Computed values

DFT-r2SCAN predicts that BaRuOF4 (Pbcm) has a vibrational Helmholtz energy A_vib at 50 K of 51 meV/atom, a vibrational Helmholtz energy A_vib at 100 K of 48 meV/atom, a vibrational Helmholtz energy A_vib at 200 K of 35 meV/atom, a vibrational Helmholtz energy A_vib at 298 K of 12 meV/atom, a vibrational Helmholtz energy A_vib at 600 K of -96 meV/atom and a vibrational Helmholtz energy A_vib at 1000 K of -296 meV/atom.
DFT-r2SCAN gives AgAlGeS4 (I-4) a vibrational Helmholtz energy A_vib at 50 K of 43 meV/atom, a vibrational Helmholtz energy A_vib at 100 K of 39 meV/atom, a vibrational Helmholtz energy A_vib at 200 K of 22 meV/atom, a vibrational Helmholtz energy A_vib at 298 K of -4 meV/atom, a vibrational Helmholtz energy A_vib at 600 K of -125 meV/atom and a vibrational Helmholtz energy A_vib at 1000 K of -344 meV/atom.
r²SCAN with spin–orbit coupling predicts that electron transport in AuCl (I41/amd) has a S at carrier concentration 1e+18 cm⁻³ and T = 300 K of -271 uV/K, a S at carrier concentration 1e+19 cm⁻³ and T = 300 K of -106 uV/K and a S at carrier concentration 1e+20 cm⁻³ and T = 300 K of -24 uV/K.
r²SCAN+rVV10 gives Ba2Cd2O2TeSe (P3m1) (remark: without LO-TO splitting) a highest Γ-point phonon frequency of 510 1/cm.